Calculated properties

tetragonal PtNiCu2 in P4/mmm, V(Pt)^0, 32 atoms/cell by r2SCAN => D(E) averaged from about 0.4 eV below to about 0.4 eV above EF 0.966 states/eV per atom, spin polarisation in the vicinity of the Fermi level -2.04 %, net spin magnetic moment per cell 1.439 Bohr magnetons, maximum local spin moment 0.658 Bohr magnetons
Pd5Ag4 in I4/mmm, neutral Ag vacancy, 27-atom cell by r2SCAN+rVV10 => D(E) averaged from about 0.4 eV below to about 0.4 eV above EF 0.657 states/eV per atom
Ni2In-type MnCoGe, Au(Mn), 1 in every 12 substituted by r2SCAN+rVV10 => D(E) averaged from about 0.4 eV below to about 0.4 eV above EF 0.494 states/eV per atom, spin polarisation in the vicinity of the Fermi level -15.18 %, net spin magnetic moment per cell 48.19 Bohr magnetons, maximum local spin moment 3.671 Bohr magnetons
trigonal Cu2Al3 in P-3m1 by optB86b-vdW => D(E) averaged from about 0.4 eV below to about 0.4 eV above EF 0.270 states/eV per atom